Computed values

Ge(111):F (1 F per top Ge), etch step (*Ge)2GeF2 + H2O(g) → (*Ge)GeF2(OH) + *GeH (H2O breaking the Ge-Ge back bond; once the site has reacted with 1 F2), 1.25 nm² cell; r2SCAN+rVV10 (remark: an adsorbed atom starts beneath the surface; its k-points omit Γ, so the gap may be too wide); highest occupied level of the slab (before the step, relative to vacuum) -7.59 eV; lowest unoccupied level of the slab (before the step, relative to vacuum) -6.09 eV
(101) surface of α-cristobalite SiO2 with 4.9 Q³ silanols per nm², reaction O-H* + Ti(C5Me5)(OMe)3 → O-Ti(C5Me5)(OMe)2* + MeOH (first ligand exchange), 1.63 nm² cell; r2SCAN+rVV10; highest occupied level of the slab (before the step, relative to vacuum) -8.31 eV; lowest unoccupied level of the slab (before the step, relative to vacuum) -1.60 eV; change in the cell's outward dipole (at the transition state, from the surface before the step) 0.60 e Å; Hirshfeld charge of the reacting H atom (at the transition state) 0.09 e
hydroxylated α-Al2O3(0001), with 15.3 bridging OH per nm², reaction O-H* + (O)2WF4* → (O)3WF3* + HF (later ligand exchange; following O-H* + WF6 → O-WF5* + HF and then O-H* + O-WF5* → (O)2WF4* + HF; the grafted W is bonded to two O and one OH of the surface), 1.37 nm² cell; r2SCAN+rVV10; highest occupied level of the slab (before the step, relative to vacuum) -6.76 eV; lowest unoccupied level of the slab (before the step, relative to vacuum) -3.55 eV; highest occupied level of the slab (after the step, with any gaseous product gone, relative to vacuum) -6.83 eV; lowest unoccupied level of the slab (after the step, with any gaseous product gone, relative to vacuum) -3.37 eV
H-terminated Si0.5Ge0.5(100)-(2×1) with one H per dimer atom, etch step F2(g) → 2 F (together on its neighbour Si), with the surface's Si-Si and Si-Ge parted, and Si-Ge formed (the first reaction of F2 near the Si-Si back bond of (*Ge)(*GeH)(*Si)SiH), near the site: one Si that starts bonded to Si at 2.36, Si at 2.36, Si at 2.39 and Ge at 2.41 Å, 1.22 nm² cell; r2SCAN+rVV10 (remark: its k-points omit Γ, so the gap may be too wide; one random arrangement of the alloy); highest occupied level of the slab (before the step, relative to vacuum) -5.06 eV; lowest unoccupied level of the slab (before the step, relative to vacuum) -3.38 eV
Si(110):H (1 H per top Si), etch step (*Si)(*SiH)2Si• + PF5(g) → (*Si)(*SiH)2SiF + PF4(g) (the dangling bond taking F from PF5), 1.25 nm² cell; r2SCAN+rVV10 (remark: its k-points omit Γ, so the gap may be too wide); highest occupied level of the slab (before the step, relative to vacuum) -5.07 eV; lowest unoccupied level of the slab (before the step, relative to vacuum) -3.87 eV; highest occupied level of the slab (after the step, with any gaseous product gone, relative to vacuum) -5.45 eV
β-Si3N4(10-10) with 4.5 NH2 and 4.5 NH per nm², etch step (*N)Si(OH)3 + H2O(g) + H2O(g) → *NH + H2O(g) + Si(OH)4(g) (H2O breaking the last Si-N back bond, with a second H2O as the proton's relay; once the site has reacted with 2 H2O; the site also has a dative bond to *NH2), 1.32 nm² cell; r2SCAN+rVV10; highest occupied level of the slab (before the step, relative to vacuum) -5.02 eV; lowest unoccupied level of the slab (before the step, relative to vacuum) -0.95 eV; highest occupied level of the slab (after the step, with any gaseous product gone, relative to vacuum) -4.72 eV; lowest unoccupied level of the slab (after the step, with any gaseous product gone, relative to vacuum) -0.70 eV